Calculated properties

SCAN predicts that Sc2AlInN4 (space group #65) has a formation enthalpy of -1.35 eV atom⁻¹.

PBE predicts that phosphorus substituting for selenium (site 1 of 4) in SnPtS2Se2 (space group #156) (sublattice concentration 1/12) (remark: doubtful: it includes the strain energy of another functional's geometry) has a ΔE_sub of 0.66 eV.

PBEsol gives a neutral missing lithium atom (site 4 of 6) in Li6SbAsO8 (space group #3) (calculated in a cell of 32 atoms) a net spin magnetisation per cell of 0.970 μ_B and a largest atomic spin magnetic moment of 0.220 μ_B.

PBEsol predicts that a (010) slab of CoB (cobalt monoboride) (space group #62) (6.1 Å slab) has a calculated band gap of 0.00 eV. Experiment gives bulk CoB (Pnma) a band gap of 0 eV (a metal, no gap).

PET-OMat-S (machine-learned potential) predicts that Co4GeSi3 (space group Pm) has a Debye temperature (elastic) of 513.3 K.

revPBE predicts that a (001) slab of rutile-type silicon dioxide (6.7 Å slab) has an EA of 4.25 eV. Experimentally, SiO2 (phase not stated) has an electron affinity of 0.9 eV.

r2SCAN gives Cd5S3SeTe (space group #160) (remark: doubtful: it includes the strain energy of another functional's geometry) a formation enthalpy of -0.73 eV atom⁻¹.

LDA predicts that Pd12In3Pb (space group #229) has a ΔE_mix vs. Pm-3m Pd3In and Pm-3m Pd3Pb of 3.341 meV per atom.